## alpha-quartz SiO2 in P3221, Sn on Si's site next to a vacancy of O, charge +1, spin 1/2, about C1 symmetry, nucleus: O with 2 Si at 1.62 to 1.63 Å, 3.35 Å from the atom with the most spin
PBEsol on HSE06 geometries results
remark: this charge is never the stable one
a_iso(¹⁷O): -6.18 MHz
anisotropic part b of the ¹⁷O hyperfine interaction (A∥ = a_iso + 2b): -1.49 MHz
nuclear quadrupole coupling constant of ¹⁷O: -4.99 MHz
spin-up minus spin-down electron count in the atom's Voronoi cell: 0.017 electrons

## monoclinic HfO2, substitutional Ni impurity at the Hf site, charge +2, spin 1, about C1 symmetry, nucleus: O with 3 Hf at 2.06 to 2.12 Å, 4.67 Å from the atom with the most spin
HSE06 hybrid DFT results
remark: a lower, rearranged state exists
a_iso(¹⁷O): -6.74 MHz
anisotropic part b of the ¹⁷O hyperfine interaction (A∥ = a_iso + 2b): -7.72 MHz
nuclear quadrupole coupling constant of ¹⁷O: -0.72 MHz
quadrupolar asymmetry parameter ηQ: 0.88
spin-up minus spin-down electron count in the atom's Voronoi cell: 0.089 electrons
s-projected spin magnetization within the atom's PAW sphere: 0.002 electrons